Calculated properties

With transition-state theory on RPBE with PBEsol's prefactor, we obtain for a single Mo adatom at a B step (with a triangular microfacet) of Rh(111) (remark: the same calculation in r2SCAN+rVV10 missed its lab check on barriers; the adatom is metastable, as it's lower once it enters or rearranges the surface) a terrace diffusion hop rate per path at 25 °C of 530000 s⁻¹, a terrace diffusion hop rate per path at 100 °C of 1.2e+07 s⁻¹, a terrace diffusion hop rate per path at 250 °C of 4.5e+08 s⁻¹ and a terrace diffusion hop rate per path at 400 °C of 3.3e+09 s⁻¹.
With transition-state theory on RPBE with r2SCAN+rVV10's prefactor, we obtain for an isolated Cu adatom at an In-alloyed A-type step edge on Cu(111) (In in alternate edge sites) (remark: the same calculation in r2SCAN+rVV10 missed its lab check on barriers; the adatom is metastable, as it's lower once it enters or rearranges the surface; the added element's arrangement is assumed; only a scale, as the barrier is under 3 kT) a terrace diffusion hop rate per path at 25 °C of 2.6e+11 s⁻¹, a terrace diffusion hop rate per path at 100 °C of 3.9e+11 s⁻¹, a terrace diffusion hop rate per path at 250 °C of 6.2e+11 s⁻¹ and a terrace diffusion hop rate per path at 400 °C of 8.1e+11 s⁻¹.